hexagonal K$_{2}$Pb$_{3}$(CO$_{3}$)$_{3}$F$_{2}$ (P6$_{3}$/mmc, #194)
functional: r2SCAN+rVV10
density: 5.51 g/cm³
energy above competing phases: 2 meV/atom
cohesive energy: 5.11 eV/atom

spinel-type HgAl$_{2}$Se$_{4}$
functional: r2SCAN
density: 5.87 g/cm³
energy above competing phases: 55 meV/atom
cohesive energy: 3.31 eV/atom
lab value: density = 6.06 g/cm³ (spinel, metastable high-pressure phase, X-ray density)

tetragonal Mn$_{5}$In$_{2}$Si (I4/mmm, #139)
functional: r2SCAN
density: 6.96 g/cm³
energy above competing phases: 79 meV/atom
cohesive energy: 3.28 eV/atom
states at Fermi level: 0.39 per eV per atom

triclinic Li$_{8}$Ta$_{7}$VO$_{24}$ (P1, #1)
functional: r2SCAN
density: 7.19 g/cm³
energy above competing phases: 128 meV/atom
cohesive energy: 6.30 eV/atom

LaZnAl (C2/m)
functional: r2SCAN
density: 5.55 g/cm³
energy above competing phases: 2 meV/atom
cohesive energy: 3.48 eV/atom
states at Fermi level: 0.36 per eV per atom

hexagonal Zr$_{4}$Re$_{3}$ (P6/mmm, #191)
functional: r2SCAN
density: 11.44 g/cm³
energy above competing phases: 11 meV/atom
cohesive energy: 6.78 eV/atom
states at Fermi level: 0.74 per eV per atom

Sc2OsZn (Fm-3m)
functional: r2SCAN
density: 8.35 g/cm³
energy above competing phases: 24 meV/atom
cohesive energy: 4.89 eV/atom
states at Fermi level: 0.45 per eV per atom

wolframite-type MgWO4 (P2/c)
functional: r2SCAN+rVV10
density: 6.96 g/cm³
energy above competing phases: -110 meV/atom
cohesive energy: 6.30 eV/atom
lab value: density = 6.89 g/cm³

orthorhombic Ti$_{3}$SiO (Cmcm, #63)
functional: r2SCAN
density: 4.81 g/cm³
energy above competing phases: -15 meV/atom
cohesive energy: 5.90 eV/atom
states at Fermi level: 0.38 per eV per atom

tetragonal ZnBeSi$_{2}$N$_{4}$ (I$\bar{4}$, #82)
functional: optB86b-vdW
density: 4.13 g/cm³
energy above competing phases: 45 meV/atom

monoclinic Zr$_{5}$Ti$_{7}$O$_{24}$ (Pc, #7)
functional: r2SCAN+rVV10
density: 5.10 g/cm³
energy above competing phases: 11 meV/atom
cohesive energy: 7.23 eV/atom

orthorhombic TaNb$_{4}$C$_{5}$ (Immm, #71)
functional: r2SCAN
density: 9.06 g/cm³
energy above competing phases: 10 meV/atom
cohesive energy: 7.82 eV/atom
states at Fermi level: 0.35 per eV per atom

InSiSe3 (R-3)
functional: r2SCAN+rVV10
density: 5.05 g/cm³
energy above competing phases: -53 meV/atom
cohesive energy: 3.73 eV/atom

monoclinic Na$_{2}$Sb$_{3}$Te$_{6}$ (C2/m, #12)
functional: r2SCAN+rVV10
density: 5.47 g/cm³
cohesive energy: 2.72 eV/atom
states at Fermi level: 0.389 per eV per atom

orthorhombic potassium manganate (K$_{2}$MnO$_{4}$) (Pnma, #62)
functional: r2SCAN+U
density: 2.86 g/cm³
energy above competing phases: -5 meV/atom
lab value: density = 2.8 g/cm³ (296 K)

tetragonal YZrRu$_{2}$ (P4/mmm, #123)
functional: r2SCAN
density: 8.63 g/cm³
energy above competing phases: -2 meV/atom
cohesive energy: 6.15 eV/atom
states at Fermi level: 0.38 per eV per atom

rhombohedral Pd$_{3}$PtAl$_{3}$Si (R3, #146)
functional: r2SCAN
density: 9.07 g/cm³
energy above competing phases: 18 meV/atom
cohesive energy: 5.05 eV/atom
states at Fermi level: 0.22 per eV per atom

orthorhombic Fe$_{5}$Pd (Cmmm, #65)
functional: r2SCAN
density: 8.54 g/cm³
energy above competing phases: 23 meV/atom
cohesive energy: 4.59 eV/atom
states at Fermi level: 0.41 per eV per atom

Pd2PtBi (Pmma)
functional: r2SCAN
density: 14.67 g/cm³
energy above competing phases: 36 meV/atom
cohesive energy: 4.21 eV/atom
states at Fermi level: 0.39 per eV per atom

hexagonal YNbN$_{2}$ (P6$_{3}$/mmc, #194)
functional: r2SCAN
density: 7.16 g/cm³
energy above competing phases: 0 meV/atom
cohesive energy: 6.68 eV/atom

orthorhombic Mn$_{3}$Ru (Cmcm, #63)
functional: r2SCAN
density: 7.96 g/cm³
energy above competing phases: 19 meV/atom
cohesive energy: 4.13 eV/atom
states at Fermi level: 0.62 per eV per atom

Ca3Pd2Ga9 (Immm)
functional: r2SCAN+rVV10
density: 6.27 g/cm³
energy above competing phases: -5 meV/atom
cohesive energy: 3.67 eV/atom
states at Fermi level: 0.27 per eV per atom

RuAl15C8 (P3m1)
functional: r2SCAN
density: 3.20 g/cm³
energy above competing phases: 322 meV/atom
cohesive energy: 5.00 eV/atom
states at Fermi level: 0.20 per eV per atom

rhombohedral Bi$_{8}$Rh$_{8}$O$_{27}$ (R3m, #160)
functional: r2SCAN
density: 9.13 g/cm³
energy above competing phases: 5 meV/atom
cohesive energy: 4.34 eV/atom
states at Fermi level: 0.42 per eV per atom